Simulation summary

gaseous Ta(N(CH3)2)4(SiHCl2) | ωB97X-D3(BJ) | dipole moment 5.41 D
gaseous SiF3CH2CHCH2 | ωB97X-D3(BJ) | dipole moment 2.26 D
gaseous Mg2(C9H20NSi)4 (C9H20NSi has SMILES C[Si](C)(C)[N-]C1CCCCC1), from the crystal with space group P-1, 1 formula unit per primitive cell | rev-vdW-DF2 | dipole moment 0.92 D | lowest harmonic wavenumber 13 cm-1 | mean Mg-N bond length 2.069 Å | mean bridged Mg-Mg distance 2.887 Å
gaseous Rh(SiClF2)Cl2 | ωB97X-D3(BJ) | dipole moment 1.42 D